First-principles data

NiCoS₂ [P4̄m2]; r2SCAN+rVV10 (remark: not the ground state; without LO-TO splitting); top optical phonon: 343 cm⁻¹